Calculated properties

hexagonal InAlO$_3$(10$\bar{1}$0) surface (space group P6$_3$/mmc, No. 194), 8.5 Å thin film by optB88-vdW (remark: doubtful: it includes the strain energy of another functional's geometry) => surface energy 1.17 J/m²